Computed values

We ran HSE06 hybrid DFT on cubic PPtRu in F$\bar{4}$3m and found that its formation energy per atom is -0.66 eV atom⁻¹.
We ran DFT (PBEsol) on cubic AgPtSb in F$\bar{4}$3m and found that its volume is 20.5 Å³ per atom.
When rhombohedral Mo$_2$V$_2$W in R$\bar{3}$m is calculated with r2SCAN meta-GGA, the length of lattice vector a is 4.349 Å, the c is 13.42 Å, the mass density is 10.82 g cm⁻³ and the nearest-neighbor distance averaged over all atoms is 2.655 Å.
When tetragonal Al$_2$Co in P4/mmm is calculated with DFT (PBEsol), the polycrystalline shear wave velocity is 4.296 km/s and the Debye temperature Θ$_D$ from the average sound velocity is 581.5 K.
When trigonal C$_4$NbSi$_2$Ta in P3m1 (under biaxial strain of -4.5% in the (10$\bar{1}$0) plane, other dimensions fixed) is calculated with DFT (PBEsol) (remark: doubtful), the D(E) averaged from about 0.2 eV below to about 0.2 eV above E$_F$ is 0.324 states/eV per atom.
When hexagonal Ga$_2$STe in P6$_3$mc (+2.4% isotropic strain within the (0001) plane) is calculated with HSE06+D3, the theoretical lowest direct band-gap energy E$_{dir}$ is 1.399 eV, the strain energy per atom is 10.42 meV atom⁻¹ and the mean biaxial stress (tension positive) is 2.324 GPa.
When tetragonal Al$_2$PtRh in P4/mmm is calculated with HSE03, the polycrystalline shear wave velocity is 3.036 km/s and the Debye temperature Θ$_D$ from the average sound velocity is 421.4 K.
We ran HSE06 hybrid DFT on K4Br2IClF4 in Amm2 and found that its theoretical band gap is 3.15 eV.
When Ta4Mo in R-3m (+2.25% uniaxial strain along [11-20], other dimensions held) is calculated with EAM (force field), the strain energy per atom is 8.386 meV atom⁻¹ and the uniaxial stress (tension positive) is 6.720 GPa.
We ran PET-OMat-S (machine-learned potential) on monoclinic HNaSe in P2$_1$/m and found that its volume is 19.9 Å³ per atom.
When trigonal Cd$_2$Hg$_3$Te$_8$Zn$_3$ in P3m1 is calculated with B1WC, the theoretical lowest direct band-gap energy E$_{dir}$ is 0.759 eV.
We ran PET-OMAD-S (machine-learned potential) on BaZn2Al3 in P6/mmm and found that its minimum optical phonon frequency ω$_{min}$ at the Γ point (imaginary modes negative) is 96.78 cm⁻¹.